DFT results

| Formula | Method | Remark | ΔE_seg (reference: most stable solute site in bulk Mo, negative = segregation favored) [eV] |
|---|---|---|---|
| Ru diffusion along the Σ5 (310)[001] symmetric tilt grain boundary in bcc Mo | PBEsol | the same calculation in r2SCAN missed its lab check | -0.66 |